DFT results

LDA run on Dy-doped monoclinic HfO2 (P21/c) with Dy on 12.5% of cation sites and charge-compensating vacancies on 3.12% of O sites, fully relaxed Hf28Dy4O62 supercell, one special quasi-random structure (remark: not checked against measurements) finished: average high-frequency dielectric constant ε_∞ = 4.86